Simulation summary

At the r²SCAN+rVV10 level, the reaction Zr-O + H2 → Zr-H + H-O of one molecule with one Zr-O bond in amorphous ZrO₂ network (at one 2.01 Å bond picked for a low transition state, with the attacked Zr bonded to 7 O, and the leaving O to 2 Zr at an angle of 150° to the bond, in the product) (remark: a learned potential made the glass; other bonds change too; the attacked bond doesn't fully break) shows a net charge on the attacked Zr by Bader partitioning of 2.62 e, a q_Bader(leaving O) of -1.31 e, an atoms-in-molecules (AIM) net charge of the molecule's attacking hydrogen of -0.52 e and an AIM charge on the hydrogen atom being transferred of 0.64 e.